| Compound | Space group | Theory | net magnetization [μ_B/atom] |
|---|---|---|---|
| CuCoO(AsO₄) | C2/m, #12 | r²SCAN+U+rVV10 | 0.00 |